DFT results

When rock-salt MgS in Fm-3m (+1.5% biaxial strain in the (001) plane) is calculated with r²SCAN, the theoretical Eg^dir is 4.243 eV.
We ran GGA-PBE on WVO4 in Cmmm and found that its length of lattice vector a is 6.634 Å, its lattice constant b is 6.846 Å, its length of lattice vector c is 2.856 Å, its crystallographic density Dx is 7.651 g/cm3 and its average distance from each atom to its closest neighbor is 1.964 Å.
When In3GaTe2Se2 in C2 is calculated with MS2 (remark: doubtful: it includes the strain energy of another functional's geometry), the heat of formation is -0.34 eV per atom.
We ran GGA-PBE on MoRu2Co in P4/mmm (lattice fixed to that of NbRu2Co) and found that its compression modulus is 241 GPa.
When TaSi3Ge4 in P-4m2 is calculated with MACE-MPA-0 (machine-learned potential), the lowest q = 0 optical phonon frequency ν_opt (minus sign if imaginary) is 45.16 cm-1.
We ran r2SCAN+rVV10 on a sheet of HfSe2 and found that its theoretical Eg^dir is 1.778 eV.
When HfNbTi2O8 in P-4m2 is calculated with GGA-PBEsol, the largest single-site spin moment (m_max) is 0.231 μ_B.
In the lab, unstrained LaLuO3 (perovskite, Pnma) shows an optical gap of 5.6 eV. We ran WC on LaLuO3 in P3m1 (uniaxial strain ∥ [0001]: +1.6%) and found that its theoretical Eg^dir is 4.206 eV.
We ran r2SCAN+D3(BJ) on a two-dimensional structure of HgGeTe2 (in-plane εxx = εyy = +2.4%) and found that its ΔE vs. the undeformed cell is 2.856 meV/atom and its mean in-plane 2D stress (positive = tensile) is 0.767 N/m.
In experiments on GaP (zincblende, F-43m), the bulk modulus is 88.7 GPa. When rock-salt GaP in Fm-3m is calculated with r²SCAN, the compression modulus is 103 GPa.
When Ti8CN3 in P2/m (at p = 12 GPa) is calculated with GGA-PBEsol, the cell volume per atom is 11.6 Å3/atom.
When AlB5N6 in R32 (-2% (0001) biaxial strain) is calculated with revPBE+D3(BJ), the electron effective mass m* is 1.00 m_e.
We ran GGA-PBEsol on Zr3O in P6322 and found that its N(E) within ~0.2 eV of EF is 0.703 states/eV per atom.
We ran SevenNet-l3i5 (machine-learned potential) on Sc2CaHfO6 in R3 and found that its compression modulus is 150 GPa.
We ran LDA on cubic perovskite LaAlO3 (+2.25% (001) biaxial strain) and found that its lowest q = 0 optical phonon frequency ν_opt (minus sign if imaginary) is 129.0 cm-1.
When MgZn3Sb2S in P4/mmm is calculated with r²SCAN, the crystallographic density Dx is 4.910 g/cm3, the average distance from each atom to its closest neighbor is 2.664 Å, the length of lattice vector a is 5.639 Å, the length of lattice vector c is 5.276 Å and the avg. NN distance at the Sb site (6 neighbors) is 2.759 Å.